{"compound": "diamond cubic Si", "space_group": "Fd-3m", "system": "Au on Si's site next to In on Si's site, charge 0, spin 1, about C3v symmetry, nucleus: Au with 3 Si at 2.40 to 2.41 Å and 1 In at 2.75 Å, part of the defect and with the most spin", "method": "DD-PBE0 on HSE06 geometries", "remark": "transition-metal guests' couplings missed their lab check; the ground state is unsure; the orbital term is left out, and may be large", "isotropic ¹⁹⁷Au hyperfine coupling a [MHz]": -31.4, "axial ¹⁹⁷Au hyperfine coupling b (A∥ = a + 2b) [MHz]": -9.34}